Formula	Symmetry	Case	Functional	Remark	Result
N2H4 adsorbed on Ru(0001) precovered with 11.8 O per nm²	-	1.02 nm² cell	optB88-vdW//rev-vdW-DF2	the same calculation in rev-vdW-DF2 missed its lab check on clean surfaces	surface binding energy of the adsorbate, Eb (negative if bound) -1.48 eV; E_ads − E_ads(clean surface), positive if weaker 0.20 eV
(01-12) facet of InF3	-	ligand transfer F* + Sn(acac)2 → acac* + SnF(acac), which hands acac to a top In atom (originally bonded to 6 F), lateral cell area of 1.17 nm²	HSE06-D3(BJ)//r2SCAN+rVV10	not checked against measurements; crowded by its periodic images	initial-state adsorption energy E_ads (negative values indicate binding) -1.75 eV
the reaction CH3OH* + O* → CH3O* + OH* on Mo(110)	-	-	harmonic transition-state theory on rev-vdW-DF2	this method missed its lab check on barriers; a lower minimum lies just before the saddle	log₁₀(k1/s⁻¹), forward step, per site with θ = 1 for each adsorbed reactant, T = 200 °C 11.4; log₁₀(k1/s⁻¹), forward step, per site with θ = 1 for each adsorbed reactant, T = 300 °C 11.5; log₁₀(k1/s⁻¹), forward step, per site with θ = 1 for each adsorbed reactant, T = 400 °C 11.6
non-crystalline In–Ga–Zn oxide with [In]:[Ga]:[Zn] = 10:1:1	-	O atom (bonded to 4 In; 3.02 Å from the defect) (the lower in coupling of 2 such) at an O vacancy (charge +2; the missing O was bonded to 4 In; nearest metals In at 2.1 Å, In at 2.3 Å, In at 2.7 Å, In at 2.9 Å and In at 3.2 Å)	HSE06 on r2SCAN geometries	such values missed their lab check; a learned potential made the glass	¹⁷O NMR quadrupolar coupling parameter C_Q -2.70 MHz
Cl on O's site in amorphous InGaZnO4 (cooled at 3 K/ps)	-	at an O site originally bonded to Zn at 1.98 Å, In at 2.15 Å, In at 2.17 Å, In at 2.19 Å	HISS	a learned potential made the glass; not checked against measurements; one site in one model; includes a lasting rearrangement of the glass	(+/−) charge transition level below the CBM -0.69 eV
Ta4N3	I4/mmm, no. 139	V(Ta) migration, an ordered alloy, self-diffusion, rich limits set by the pure elements or spontaneous vacancies, ignoring other compounds	r²SCAN	this method missed its lab check; diffusion in real samples may be far faster	Ea for diffusion, equilibrium cv, Ta-rich 3.95 eV; Ea for diffusion, equilibrium cv, N-rich 3.67 eV
gas-phase reaction GaH3(NCMe) → GaH3 + MeCN	-	NCMe: acetonitrile	PBE0-D3(BJ)	-	Ga-L bond length in the reactant (L = leaving ligand, bound through N) 2.145 Å; overall Wiberg-Mayer bond order between the leaving ligand and the rest of the complex 0.44; compliance-based force constant of the bond that breaks 61 N/m; net Bader charge on the leaving group in the reactant 0.05 e; De (frozen fragment geometries) 76 kJ/mol
the gas-phase dissociative ionization e⁻ + RhClBr → RhBr⁺ + Cl + 2 e⁻	-	-	PBE0-D3(BJ)//ωB97X-D3(BJ)	not checked against measurements	minimum energy thermochemically required for the reaction at 0 K 11.80 eV
SiF3N(CH3)2* → SiF2N(CH3)2* + F* on the Si-terminated tetragonal WSi2(112) surface	-	-	harmonic transition-state theory on RPBE//rev-vdW-DF2	the saddle has no imaginary mode on a rigid slab; the reactant is unbound in this method, so this means little	log10(k1/s⁻¹), forward step, T = 200 °C 4.1; log10(k1/s⁻¹), forward step, T = 300 °C 5.4; log10(k1/s⁻¹), forward step, T = 400 °C 6.4
gas-phase reaction Si(CH3)3(OCH(CH2N(CH3)2)(CH3)) → Si(CH3)3(OCHCH3) + CH3N(CH2)CH3	-	-	ωB97M-V//PBE0-D3(BJ)	not checked against measurements	molar enthalpy of reaction at 298 K 322.8 kJ/mol
alpha-quartz SiO2	P3221, no. 154	(F(O)–Sn(Si)) defect complex, charge 0, spin 1/2, about C1 symmetry, nucleus: O with 1 Si at 1.61 Å and 1 Sn at 1.96 Å, 1.96 Å from the atom with the most spin	HSE06	-	p-projected spin magnetization within the atom's PAW sphere 0.094 electrons
gas-phase dissociation HfCp2(NH2) → HfCp2 + NH2	-	-	r2SCAN-D4//ωB97X-D3(BJ)	not checked against measurements; a ground state's spin is unsure	bond dissociation energy at 0 K 4.42 eV